| crystal | space group | system | theory | result |
|---|---|---|---|---|
| GeIrSe | P2₁/c | - | a fit to the RPA's screening (on r²SCAN's bands) | inverse screening length 1.37 Å⁻¹ |
| Pd₆Zn₅ intermetallic | I4/mmm | - | DFT-r2SCAN | shear modulus 56 GPa; Young's modulus 151 GPa |
| strontium tin oxide (SrSnO₂) | C2/c | - | DFT-r2SCAN | density 5.80 g/cm^3; energy above the convex hull of competing phases 145 meV per atom; atomisation energy per atom 4.85 eV per atom |
| ZnSi₈S | R3m | temperature: 300 | DFT-HSE06 | lattice thermal cond. κ_latt ∥ c (T = 300 K, HSE06, Boltzmann eq.) 8.25 W/(m·K) |